Compound; Space group; Functional; Formation energy [eV per atom]
Sr6Pd5; Immm; r²SCAN; -0.51
ZrTi3Co4; P4/mmm; r²SCAN; -0.35
BaPt2Ge2; C2/m; r²SCAN; -0.83
Y3Mg2Au4; Amm2; r²SCAN; -0.82
Hf3InC; Cmcm; r²SCAN; -0.64
RaY2PdO5; P4/mbm; r²SCAN; -2.91
K2Y2SnS6; C2/m; r²SCAN+rVV10; -1.71
K3NpV2S6; C2/m; r²SCAN; -1.55